Calculated properties

crystal; symmetry; system; theory; ionization energy [eV]
monoclinic Rb2Cd2SSe2; C2/m; (110) face, 4.1 Å slab; HSE; 4.9
InGaBP3; Cm; (010) surface, 9.1 Å film; DFT-LDA; 5.5
monoclinic Cd3Hg2Se2Te3; Cm; (010) face, 4.5 Å slab; GGA-PBEsol; 5.4
MgZnSe2; Pmn21; (100) surface, 6.1 Å film; r²SCAN; 6.1